| Crystal | System | Functional | Remark | Result |
|---|---|---|---|---|
| gas-phase reaction LiBr → Li + Br | - | a collision-limit estimate on ωB97M-V//PBE0-D3(BJ) | not checked against measurements | upper limit of log10 k∞ (k∞ in s⁻¹) at 200 °C -29.9; upper limit of log10 k∞ (k∞ in s⁻¹) at 300 °C -22.1; upper limit of log10 k∞ (k∞ in s⁻¹) at 400 °C -16.6 |
| isolated Mo⁰–Tl⁰ atom pair | spin-polarized (unrestricted), lowest state found | scalar-relativistic Hartree-Fock | unlike r2SCAN's | N↑ − N↓ at 0.7 Å separation 3; N↑ − N↓ at 0.8 Å separation 3; N↑ − N↓ at 0.9 Å separation 3; N↑ − N↓ at 1 Å separation 3; N↑ − N↓ at 1.1 Å separation 3; N↑ − N↓ at 1.2 Å separation 3 |
| step in which adsorbed MoO2Br2 and adsorbed B react to give adsorbed MoO2Br and adsorbed BBr on Mo(111) | - | harmonic transition-state theory on RPBE//rev-vdW-DF2 | only an estimate, as no saddle converged; a reactant or product has no intact minimum | log10 of the forward rate coefficient in s⁻¹ per surface site at 200 °C, for unit coverages of the reactants 3.2; log10 of the forward rate coefficient in s⁻¹ per surface site at 300 °C, for unit coverages of the reactants 4.8; log10 of the forward rate coefficient in s⁻¹ per surface site at 400 °C, for unit coverages of the reactants 5.9 |
| a-InGaZnO4 at a low density of 4.75 g/cm³ | In atom (bonded to 5 O at 2.04 to 2.29 Å), no defects, quench #7 | r²SCAN with semicore states | such values missed their lab check, which had only other elements; a learned potential made the glass; the sign means little, as η is near 1 | nuclear quadrupole interaction constant C_Q(¹¹⁵In) 173 MHz |
| Mo(C6H6)2 adsorbed on the clean RuO2(110) surface | coverage 0.85 per nm², reacted: split into MoC6H6 (on O and Ru) and C6H6 (unbound), 6 Mo-C bonds opened | r²SCAN+rVV10 | this method missed its lab check; the slab's magnetism is unchecked; the slab's magnetism is probably much exaggerated; other products may be lower | energy change on reactive adsorption of the gas-phase molecule (negative if exothermic) -3.94 eV |
| Rh(CH2CHCH2)3(a) → Rh(CH2CHCH2)2(a) + CH2CHCH2(a) on Rh(111) precovered with 5.7 × 10¹⁴ NH/cm² | supercell area of 1.57 nm² | r²SCAN+rVV10//rev-vdW-DF2 | the same calculation in rev-vdW-DF2 missed its lab check on clean surfaces' barriers; any barrier to entering the layer is left out; no saddle, and the path may rise further; the slab's lower magnetic state isn't used | barrier along the proposed path, relative to the gas-phase reactant -0.21 eV |
| bare RuAl (110) substrate | surface Ru atom (bonded to 6 Al and 4 Ru, and to C and Si of the adsorbate; 0.3 Å above the adsorbate-free surface's top heavy atom) beside reacted SiMe3(NHSiMe3) (split into C5H16NSi2 (on Ru) and CH3 (on Ru)), adsorbed at a surface density of 1.00 × 10¹⁴ per cm² | PBEsol ΔSCF on r²SCAN+rVV10 geometries | its lab check passed, but had no case like this; other products may be lower | Ru 3d5/2 BE shift from the substrate signal 0.36 eV |
| anti-aligned bilayer SnS2 under interlayer sliding (initial stacking AbC AcB, final stacking AbC BaC) | 8 GPa pressure applied perpendicular to the layers, first letter is the lowest site, anion sites in capitals | optB86b-vdW | not checked against measurements | lattice constant set equal to that of the freestanding monolayer 3.669 Å; change in the electrostatic potential step (top vacuum minus bottom vacuum) -188.3 mV; switchable 2D polarization (half the absolute change in out-of-plane dipole moment per unit area) 0.833 pC/m; second-order 2D elastic constant C11 of a single sheet 73.3 N/m; second-order 2D elastic constant C12 of a single sheet 17.4 N/m |